B2 MnPd (Pm-3m) / DFT (PBE) (remark: not the ground state) / net magnetization 2.24 μB/atom